Computed values

According to SG4, Pd$_{2}$AuAl (space group P4/mmm, No. 123) has a C$_{13}$ of 164.6 GPa, a C$_{33}$ of 214.0 GPa, a C$_{44}$ of 86.56 GPa, a Hill-averaged Poisson ratio of 0.363, a speed of sound (longitudinal, polycrystalline) of 4.539 km/s and a shear sound speed (polycrystalline) of 2.107 km/s.
At the PBEsol level, CuRh$_{3}$ (space group I4/mmm, No. 139) shows a C$_{13}$ of 202.1 GPa, a C$_{33}$ of 378.4 GPa, a C$_{44}$ of 154.3 GPa, an orientationally averaged unscreened plasma frequency of 5.723 eV, a bare in-plane plasma frequency ω$_{p}$,ab of 6.507 eV and a ħω_p,c of 3.683 eV.
At the rev-vdW-DF2 level, PSCl (space group P3m1, No. 156) shows a C$_{13}$ of 11.17 GPa, a C$_{33}$ of 35.48 GPa, a C$_{44}$ of 10.65 GPa and a Hill-averaged Poisson ratio of 0.322.
According to PBEsol, MnCo$_{2}$Al$_{3}$ (space group P4/mmm, No. 123) has a C$_{13}$ of 131.6 GPa, a C$_{33}$ of 224.2 GPa, a C$_{44}$ of 150.4 GPa, a maximum spin magnetic moment on a single atom of 1.958 Bohr magnetons, a Hill-averaged Poisson ratio of 0.242 and a speed of sound (longitudinal, polycrystalline) of 7.286 km/s.
According to HSE06, ScAl$_{2}$Si (space group I4/mmm, No. 139) has a C$_{13}$ of 31.62 GPa, a C$_{33}$ of 180.6 GPa, a C$_{44}$ of 81.35 GPa, a Hill-averaged Poisson ratio of 0.189, a speed of sound (longitudinal, polycrystalline) of 7.886 km/s and a shear sound speed (polycrystalline) of 4.883 km/s.
According to PBEsol, YAgOSe (space group P4/nmm) has a C$_{13}$ of 54.95 GPa, a C$_{33}$ of 107.9 GPa, a C$_{44}$ of 29.80 GPa, a Hill-averaged Poisson ratio of 0.300, a speed of sound (longitudinal, polycrystalline) of 4.498 km/s and a shear sound speed (polycrystalline) of 2.405 km/s.
At the PBEsol level, CdPbSe$_{2}$ (space group P4/mmm, No. 123) shows a C$_{13}$ of 25.55 GPa, a C$_{33}$ of 126.5 GPa, a C$_{44}$ of 17.69 GPa, a Hill-averaged Poisson ratio of 0.303, a speed of sound (longitudinal, polycrystalline) of 3.501 km/s and a shear sound speed (polycrystalline) of 1.862 km/s.
According to LDA, SrAg2S2 (space group P-3m1) has a C$_{13}$ of 51.47 GPa, a C$_{33}$ of 113.0 GPa, a C$_{44}$ of 21.01 GPa, a Hill-averaged Poisson ratio of 0.339, a speed of sound (longitudinal, polycrystalline) of 4.311 km/s and a shear sound speed (polycrystalline) of 2.130 km/s.
According to PBEsol, CuCd$_{2}$GaS$_{4}$ (space group I$\bar{4}$, No. 82) has a C$_{13}$ of 62.64 GPa, a C$_{33}$ of 88.99 GPa, a C$_{44}$ of 36.08 GPa, a Hill-averaged Poisson ratio of 0.345, a speed of sound (longitudinal, polycrystalline) of 4.735 km/s and a shear sound speed (polycrystalline) of 2.304 km/s.
According to PBEsol, RbTlI$_{2}$ (space group R3m, No. 160) has a C$_{13}$ of 11.85 GPa, a C$_{33}$ of 23.61 GPa, a C$_{44}$ of 10.13 GPa, a Hill-averaged Poisson ratio of 0.328, a speed of sound (longitudinal, polycrystalline) of 2.053 km/s and a shear sound speed (polycrystalline) of 1.038 km/s.
According to PBEsol, YAlCO (space group R-3m) has a C$_{13}$ of 103.5 GPa, a C$_{33}$ of 273.1 GPa, a C$_{44}$ of 112.0 GPa, a Hill-averaged Poisson ratio of 0.227, a speed of sound (longitudinal, polycrystalline) of 8.232 km/s and a shear sound speed (polycrystalline) of 4.890 km/s.
At the LDA level, AlAsSiSe (space group P3m1, No. 156) shows a C$_{13}$ of 14.26 GPa, a C$_{33}$ of 25.77 GPa, a C$_{44}$ of 8.17 GPa and a Hill-averaged Poisson ratio of 0.253.
According to HSE06, Sr3BeN2O (space group P4/mmm) has a C$_{13}$ of 43.67 GPa, a C$_{33}$ of 177.8 GPa, a C$_{44}$ of 16.63 GPa, a Hill-averaged Poisson ratio of 0.310, a speed of sound (longitudinal, polycrystalline) of 5.406 km/s and a shear sound speed (polycrystalline) of 2.835 km/s.
According to PBEsol, BeNa2SnS4 (space group I-4) has a C$_{13}$ of 30.94 GPa, a C$_{33}$ of 30.62 GPa, a C$_{44}$ of 21.45 GPa, a Hill-averaged Poisson ratio of 0.345, a speed of sound (longitudinal, polycrystalline) of 4.288 km/s and a shear sound speed (polycrystalline) of 2.083 km/s.
At the PBEsol level, SrMg$_{5}$Sb$_{4}$ (space group P$\bar{3}$m1, No. 164) shows a C$_{13}$ of 23.33 GPa, a C$_{33}$ of 74.00 GPa, a C$_{44}$ of 19.45 GPa, a Hill-averaged Poisson ratio of 0.292, a speed of sound (longitudinal, polycrystalline) of 4.117 km/s and a shear sound speed (polycrystalline) of 2.232 km/s.
According to PBEsol, Cd$_{6}$HgS$_{6}$Se (space group R3m, No. 160) has a C$_{13}$ of 42.66 GPa, a C$_{33}$ of 93.70 GPa, a C$_{44}$ of 14.62 GPa, a Hill-averaged Poisson ratio of 0.370, a speed of sound (longitudinal, polycrystalline) of 3.913 km/s and a shear sound speed (polycrystalline) of 1.778 km/s.